First-principles data

Mg5GdSr5LiO12 (space group P21, #4) by DFT (r2SCAN) (remark: the magnetic order is undecided) → magnetic moment 0.29 Bohr magnetons per atom
NaAs (space group P21/c, #14) by r2SCAN+rVV10 → cell volume per atom 23.0 Å^3/atom
ReMnO5 (space group I-4, #82) by DFT (r2SCAN) → bulk modulus 20 GPa
Dy10TiSi9O34 (space group Cm), (111) surface by DFT (r2SCAN) → specific surface energy 1.19 J/m^2
ScB3C3 (space group P-62m, #189) by DFT (r2SCAN) → bulk modulus 172 GPa
wurtzite BeSe (space group P63mc, #186) by r2SCAN+rVV10 → bulk modulus 81 GPa; vs observed: BeSe (zincblende, F-43m): bulk modulus 92 GPa
Al2Zr3Si (space group C2/c, #15) by DFT (r2SCAN) → bulk modulus 122 GPa
Ti2TlCO2 (space group P63/mmc, #194) by DFT (r2SCAN) → density 7.43 g/cm³, decomposition energy (negative if stable) 152 meV/atom, cohesive energy 5.98 eV/atom, density of states at the Fermi energy 0.28 per eV per atom
Sn2BF7 (space group Pnma, #62) by r2SCAN+rVV10 → magnetic moment 0.00 Bohr magnetons per atom
CuBiCl2F2 (space group C2/c, #15) by hybrid DFT (HSE06) → computed minimum direct band gap 3.42 eV, computed electronic band gap Eg with SOC included 2.62 eV
Al12SrSb6Se10 (space group I-43m, #217), (110) surface by r2SCAN+rVV10 (remark: from the mean of two faces 0.5 eV apart) → semilocal IP 5.48 eV, electron affinity Eea calculated with a semilocal XC functional 3.68 eV
ordered Hf0.25Ti0.75Ge0.25Si1.75 (space group P-1, #2) by DFT (r2SCAN) → cell volume per atom 14.7 Å^3/atom
Pt2Br3F5 (space group P21, #4) by hybrid DFT (HSE06) → computed energy band gap 2.38 eV
Ga3ZnHgAs3Se2 (space group Pca21, #29) by r2SCAN+rVV10 → magnetic moment 0.00 Bohr magnetons per atom
NbS3-I (space group P-1, #2) by r2SCAN+D4 → magnetic moment 0.00 Bohr magnetons per atom
MnFe3Si4 (space group Im-3m), (321) surface, no spin by DFT (r2SCAN) → specific surface energy 2.50 J/m^2
Sb20S3F54 (space group P1, #1) by hybrid DFT (HSE06) → computed minimum direct band gap 4.15 eV, computed electronic band gap Eg with SOC included 4.08 eV
Sr12Ti10GeSiO36 (space group P2/m) by DFT (r2SCAN) → magnetic moment 0.00 Bohr magnetons per atom
Ta2InCuS4 (space group P3m1, #156), (0001) surface by r2SCAN+rVV10 → specific surface energy 0.40 J/m^2
HgSc2F6 (space group Fd-3m) by DD-RSH-CAM with spin-orbit coupling → computed lowest direct band-to-band transition energy minus band gap in DD-RSH-CAM 0.23 eV
La16MnIr7O48 (space group P-1) by DFT (r2SCAN) (remark: the magnetic order is undecided) → magnetic moment 0.14 Bohr magnetons per atom
NaPaO3 (space group R-3) by DFT (r2SCAN) → density 6.39 g/cm³, decomposition energy (negative if stable) 81 meV/atom, cohesive energy 6.43 eV/atom
AuKO (space group I4/mmm, #139) by DFT (r2SCAN) → magnetic moment 0.00 Bohr magnetons per atom
Al2CdSiSb4 (space group I-42m, #121) by r2SCAN with spin-orbit coupling → overall single-axis fraction of the VBM spin texture (r2SCAN) 50 %, r2SCAN spin splitting at the conduction band minimum 0.000 meV, r2SCAN k-linear spin-splitting coefficient at the CBM 0.11 eV Å, relative weight of the Rashba component in the r2SCAN conduction-band-edge spin texture 0.00 %, proportion of conduction band edge spin polarization along one axis, r2SCAN meta-GGA 50 %, overall uniaxial spin fraction at the conduction band minimum in r²SCAN 50 %